Calculated properties

r2SCAN+rVV10//rev-vdW-DF2 predicts that the reaction HCHO* → HCO* + H* on Mo(110) precovered with 2.9 (CH3)3CN per nm² (1.75 nm² cell) (remark: the same calculation in rev-vdW-DF2 missed its lab check on clean surfaces' barriers; the clean surface's cell may differ in width) has a difference in gas-referenced transition-state energy between the covered and clean surfaces (covered − clean) of 0.21 eV.
optB88-vdW//rev-vdW-DF2 predicts that the reaction Ru(dmbd)(CO)3* → Ru(CH3C(CH)C(CH2)CH3)(CO)3* + H* on Ru(10-15) precovered with 5.9 O per nm² (1.69 nm² cell, dmbd: 2,3-dimethylbutadiene) (remark: the same calculation in rev-vdW-DF2 missed its lab check on clean surfaces' barriers; the search may have missed a lower arrangement of the layer; the clean surface was searched harder than the layer; it binds differently on the clean surface) has a difference in gas-referenced transition-state energy between the covered and clean surfaces (covered − clean) of 2.33 eV.
r2SCAN+rVV10//rev-vdW-DF2 predicts that the reaction Ir(hfac)(CO)2* → Ir(CF3C(O)CC(CF3)O)(CO)2* + H* on Ir(211) precovered with 7.7 O per nm² (1.82 nm² cell, hfac: hexafluoroacetylacetonate) (remark: the same calculation in rev-vdW-DF2 missed its lab check on clean surfaces' barriers; the barrier may be far too high, as the path may not begin at the reactant's lowest pose; it binds differently on the clean surface) has a difference in gas-referenced transition-state energy between the covered and clean surfaces (covered − clean) of 3.92 eV.